Calculated properties

| crystal | symmetry | case | observed | theory | result |
|---|---|---|---|---|---|
| silicon carbide (SiC) | P-3m1, #164 | - | SiC (phase not stated): density 3.2 g/cm³ (fiber), cohesive energy 283 kcal/mol (heat of vaporization) | r2SCAN meta-GGA | density ρ 3.12 g/cm3; cohesive energy 6.24 eV atom⁻¹ |
| CaAlTaO$_{5}$ | P2$_{1}$/c, #14 | - | - | r2SCAN, of the electrons alone, at long wavelengths | birefringence magnitude 0.066; refractive index 1.914 |
| cadmium silicon phosphide (CdSiP$_{2}$) | Pna2$_{1}$, #33 | - | CdSiP2 (I-42d): band gap 2.2 eV | r2SCAN+rVV10 | calculated band-gap energy 1.87 eV |
| Fe$_{2}$Co$_{4}$NiAl$_{3}$ | R-3m, #166 | double counting: fixed, kelvin: 600 | - | r2SCAN+DMFT at 600 K with a fixed double counting, paramagnetic | DMFT gap in the paramagnetic phase 0.0 eV; largest PM-state long-lived site magnetic moment along one axis calculated with DMFT 2.48 μB; largest instantaneous local magnetic moment along one axis from DMFT 2.71 μB |